We ran DFT-r2SCAN on t-Hf0.75Zr0.25O2:Y (P42/nmc) with 12.5% Y on the cation sublattice and 3.12% charge-compensating V_O on the O sublattice (stress-free, Hf21Zr7Y4O62 SQS supercell, one configuration) (remark: the same calculation in r2SCAN+rVV10 missed its lab check; the tetragonal cell is distorted, and is tetragonal only on average) and found that its orientationally averaged static dielectric constant, clamped cell is 29.9, its smallest principal static relative permittivity, strain-clamped is 22.8, its ε_2^S (static, ε_1^S ≤ ε_2^S ≤ ε_3^S, principal values) is 30.9 and its greatest principal value of the static relative permittivity tensor at zero strain change is 35.9.
When the reaction O-SiH2Cl* + H2O → O-SiH2(OH)* + HCl (co-reactant's ligand exchange; following O-H* + SiH2Cl2 → O-SiH2Cl* + HCl; the grafted Si is bonded to one O of the surface) on amorphous InGaZnO4 with 6.9 OH per nm² (1.16 nm² cell) is calculated with RPBE//r²SCAN+rVV10 (remark: not checked against measurements; one patch of a glass that a learned potential made), the ΔE_ads before reaction (negative if bound) is -0.24 eV and the reaction energy at the most stable site found, from separated reactants to separated products is 0.08 eV.
We ran r²SCAN ΔSCF on r²SCAN+rVV10 geometries on a surface Co atom (bonded to H and 9 Co; level with the adsorbate-free surface's top heavy atom; one of 2 alike) beside the adsorbed product of the step AlHMe2 → AlMe2* + H* on uncovered (0001) face of cobalt (surface coverage 1.19 nm⁻²) (remark: its lab check passed, but had no case like this; its calibration, in a metal, may not carry over; the product may have lower forms; about the mean of a spin-split line) and found that its binding energy of the Co 2p3/2 photoemission line (zero at the Fermi level, calibrated using one measured line) is 778.37 eV.
We ran PBEsol on rescaled r²SCAN geometries on the point defect N_i in MoP (space group P-6m2, No. 187) (NH3 and H2 partial pressures of 1 bar each, compound formation neglected) (remark: not checked against measurements) and found that its base-10 logarithm of the solid solubility of nitrogen at 100 °C in atoms per matrix atom is -45.4, its base-10 logarithm of the solid solubility of nitrogen at 400 °C in atoms per matrix atom is -24.7 and its base-10 logarithm of the solid solubility of nitrogen at 800 °C in atoms per matrix atom is -15.0.
We ran CCSD(T)//ωB97X-D3(BJ) on the gas-phase dissociative ionization e⁻ + ZnEt2(OH2) → ZnEt2 + H2O⁺ + 2 e⁻ (remark: not checked against measurements) and found that its E_th (thermochemical, 0 K) is 12.78 eV.
When the reaction La-O + NH3 → La-NH2 + H-O of one molecule with one La-O bond in amorphous La2O3 (at one 2.34 Å bond picked as typical, with the attacked La bonded to 7 O, and the leaving O to 4 La at angles of 96°, 102° and 102° to the bond) is calculated with r²SCAN+rVV10 (remark: a learned potential made the glass; other bonds change too), the zero-point energy correction to the pre-reaction complex energy (relative to the free gas and the empty glass) is 0.10 eV.
We ran HSE06 band edges on the r²SCAN+rVV10 line-up on a shorted capacitor of wurtzite Zn0.67Mg0.33O (0001) between Hf-ended HfN(111) electrodes (8 cation planes thick, ordered alloy with zigzag chains of the rarer cation, rock-salt HfN strained to fit the film, single domain) (remark: this method missed its lab check; an interface reacted; carriers spilled into the film in r2SCAN+rVV10, so barriers and fields reflect a pinned band edge, not the interface) and found that its electron Schottky barrier height with polarization pointing away from the interface is 0.26 eV, its n-type Schottky barrier with polarisation pointing towards the interface is -0.63 eV, its Schottky barrier for holes Φ_Bp (P away from the contact) is 3.21 eV and its depth of the valence-band maximum below the electrode Fermi level (P toward the interface) is 4.09 eV.
We ran ωB97X-D3(BJ) on the reactant complex of the gas-phase protolysis Sc(Me-amd)3 + N2H4 → Sc(Me-amd)2(NH2NH) + HMe-amd (singlet; HMe-amd: N,N'-dimethylacetamidine, Me-amd: N,N'-dimethylacetamidinate) and found that its Sc–N separation for the bond that undergoes scission in the reaction is 2.23 Å, its Sc-N MBO (bond broken on reaction) is 0.89, its H–N separation for the bond that undergoes scission in the reaction is 1.02 Å, its H-N MBO (bond broken on reaction) is 0.98, its Sc-N internuclear distance for the bond formed in going from reactants to products is 2.35 Å and its Mayer bond order of the Sc–N bond formed in the reaction is 0.48.
When AlH(CH3)* on Al3Ti(110) (Al-terminated) with 15.0 F per nm² pre-adsorbed (A = 1.4 nm²) is calculated with optB88-vdW//rev-vdW-DF2 (remark: the same calculation in rev-vdW-DF2 missed its lab check on clean surfaces; the surface itself rearranges; the layer has a lower arrangement that the search missed; may include a further rebuilding of the surface), the formation energy with respect to solid Al and gas-phase CH4 is -0.47 eV.
We ran LAK on r²SCAN geometries on an O atom (bonded to 2 Ga; to 1 In and 2 Ga without the defect; 3.71 Å from the defect) at an O vacancy holding two H (charge 0; as two H on metals; the missing O was bonded to 2 In and 1 Ga; nearest metals Ga at 1.9 Å, Ga at 2.7 Å, In at 2.9 Å, Ga at 3.2 Å and In at 3.3 Å) in amorphous InGaO_x (In/Ga = 1/2) (remark: such values missed their lab check; a learned potential made the glass) and found that its electric quadrupole coupling constant C_Q of the O-17 nucleus is 3.69 MHz.
We ran HSE06 on r²SCAN geometries on F-43m GaP containing 7.7×10²⁰ cm⁻³ of B_Ga defects (3.12% of Ga sites) (periodic charge-neutral doping, pristine r2SCAN lattice constants, SOC not included) (remark: this method missed its lab check) and found that its calculated E_g(doped) − E_g(undoped), taken between host-like band edges is -0.034 eV.
We ran DD-r²SCAN on Ge_Si–O_N in beta-Si3N4 (ground-state structure at each charge state q) (remark: not checked against measurements) and found that its relaxation volume ΔV_rel of the +1 charge state, Fermi energy at the valence band edge is 2.7 Å3, its defect relaxation volume in charge state +1 at E_F = E_CBM is 4.9 Å3, its sensitivity of the defect formation energy to biaxial tensile strain in the (001) plane, charge state +1, electron chemical potential at the VBM is -65 meV/%, its dE_f/dε for uniaxial stress ∥ [100] (ε > 0 in tension, q = +1, E_F = E_VBM, min. over orientations) is -27 meV/% and its upper limit over orientations of the formation energy vs. tensile strain slope, uniaxial stress along [100], charge +1, Fermi energy at the valence band edge is -9 meV/%.
We ran PBEsol on HSE06 geometries on S_C–S_C in C (space group Fd-3m, No. 227) (charge -1, spin 1/2, about Cs symmetry, nucleus: S with 5 C at 1.79 to 1.92 Å and 1 S at 2.35 Å, part of the defect, 2.35 Å from the atom with the most spin) (remark: the isotropic part lacks core polarization) and found that its ³³S hfcc a_iso is 95.2 MHz and its ³³S axial hyperfine coupling constant b (where A∥ = a + 2b) is 2.73 MHz.
We ran optB88-vdW on rev-vdW-DF2 geometries on an ordered monolayer of the thiol C11H24S (R-SH → RS* + ½ H2, R = undecyl) on bare Rh(111) (4.02 molecules per nm², 1 per cell) (remark: not checked against measurements) and found that its SAM formation energy per molecule vs the unfunctionalized surface and gas-phase precursor (negative if exothermic) is -3.20 eV.
We ran HSE06 on r²SCAN geometries on a Ga atom (with a share of the trapped electrons; neighbours O at 1.82, 1.92 and 2.02 Å; nearest metal Ga at 2.56 Å; 1.54 Å from the defect) at an O vacancy (charge 0; the missing O was bonded to 3 Ga; nearest metals Ga at 1.5 Å, Ga at 1.8 Å, Ga at 2.4 Å, Ga at 2.9 Å and In at 3.6 Å) in amorphous InGaO_x (In/Ga = 1/5) (remark: such values missed their lab check; a learned potential made the glass) and found that its quadrupole interaction constant C_Q of the ⁷¹Ga nucleus is -22.9 MHz and its EFG tensor asymmetry is 0.75.
When a (01-12)-oriented SiC surface (space group P6_3mc, No. 186) (4H polytype, 16.5 Å thick slab, relaxed (1×1) surface cell, cut dividing one atomic layer between two C-terminated sides, Si atom 1.05 Å below the topmost atom on one slab face) is calculated with DFT-r2SCAN (remark: may depend on the slab's thickness), the atomic displacement along the outward surface normal from the bulk-truncated position is 0.01 Å, the lateral atomic relaxation from the bulk-truncated position is 0.17 Å, the partial charge from Bader analysis is 2.70 e, the minimum Si-C distance is 1.858 Å and the local magnetic moment is 0.00 Bohr magnetons.
We ran DFT-r2SCAN on substitutional hydrogen on an oxygen site, H_O, in amorphous indium gallium magnesium oxide (In:Ga:Mg = 1:1:1) (charge 0, with H bonded to Ga at 1.71 Å, Mg at 1.87 Å, In at 2.41 Å, and 2.28 Å from the nearest O) (remark: a learned potential made the glass) and found that its Q_B(H) is -0.60 e.
We ran rev-vdW-DF2 on r²SCAN+rVV10 geometries on the reaction Hf-O + NH3 → Hf-NH2 + H-O of one molecule with one Hf-O bond in HfAl2O5 in non-crystalline form (for one 2 Å Hf–O linkage taken as typical, its attacked Hf having 7 bonds to O and its outgoing O having 1 to Al and 2 to Hf, at 103° and 121° to the linkage) (remark: the same calculation in r2SCAN+rVV10 missed its lab check on reaction energies; a learned potential made the glass; other bonds change too; the search is unsure in glasses with a metal; the attacked bond doesn't fully break) and found that its reaction energy relative to the gas-phase molecule and the pristine glass (negative = exothermic) is 1.74 eV.
We ran LAK on r²SCAN geometries on an O atom (bonded to 2 In and 1 Ga; 3.19 Å from the defect) at an O vacancy with one H 2.6 Å away (charge -1; as H on metal; the missing O was bonded to 2 In and 1 Ga; the metals nearest to the vacant site are In at 1.4 Å, In at 1.9 Å, Ga at 2.2 Å, In at 3.4 Å and In at 3.4 Å) in amorphous In-Ga oxide (In:Ga = 2:1) (remark: such values missed their lab check; a learned potential made the glass; metals trap two of the electrons, and in HSE06 such forms are almost never as stable as charge +1) and found that its electric quadrupole coupling constant C_Q of the O-17 nucleus is 3.64 MHz.
We ran PBE0-D3(BJ) on r²SCAN+rVV10 geometries on the reaction Ge-Ge + H2 → Ge-H + H-Ge of one molecule with one Ge-Ge bond in GeSe in non-crystalline form (averaged over 3 representative bonds) (remark: barely checked against measurements; a learned potential made the glass; probably about 0.2 eV too low, to judge by coupled cluster on molecules; many such bonds gave no path; a higher saddle may lie on the way; at some sites it includes a lasting rearrangement of the glass) and found that its transition-state energy relative to the gas-phase molecule and pristine glass is 1.42 eV.
We ran BEEF-vdW on rev-vdW-DF2 geometries on an ordered monolayer of the sulfonic acid C8H18O3S (R-SO3H → RSO3* + ½ H2, R = octyl) on clean Ir(111) single-crystal surface (packing density 4.49 molecules/nm², 2 per supercell) (remark: not checked against measurements; a thicker slab probably binds a little more strongly) and found that its SAM formation energy per molecule vs the unfunctionalized surface and gas-phase precursor (negative if exothermic) is -0.99 eV.
We ran DFT-PBEsol on a perfect crystal of C11b MoSi2 (pulled normal to (112) at 0 K with the lateral lattice held and no shear, in its smallest cell, which allows no slip, tension positive) and found that its normal stress at 0% strain is 0.2 GPa, its normal stress at 3% strain is 13.0 GPa, its normal stress at 6% strain is 22.7 GPa, its normal stress at 9% strain is 29.7 GPa, its normal stress at 12% strain is 34.3 GPa and its normal stress at 15% strain is 36.3 GPa.
We ran ωB97M-V//r²SCAN+rVV10 on the reaction SH* → S* + H* (decomposition of an adsorbed fragment; the group's H moves to a surface As atom that is three or more bonds from its site, and its S atom bonds to a surface Ga atom that is two bonds from its site) at a threefold atom at the trench's edge and the dimer atom that it bears (Ga-SH and As-H) on otherwise clean GaAs(001)-β2(2×4) surface (surface supercell of 2.55 nm²) (remark: not checked against measurements) and found that its reaction energy, E(products) − E(reactants) is 0.78 eV.
We ran DFT-PBEsol on aluminum-doped monoclinic ZrO2 (P21/c) with a dopant cation fraction of 12.5%, compensating oxygen vacancies at a site fraction of 3.12% and the dopants filling neighboring cation planes one by one along the polar phase's c direction (Zr28Al4O62 cell at its equilibrium lattice parameters) (remark: not checked against measurements; the polar phase is strongly distorted; the monoclinic phase is strongly distorted) and found that its energy relative to the polar orthorhombic Pca2_1 phase is -28.5 meV per formula unit.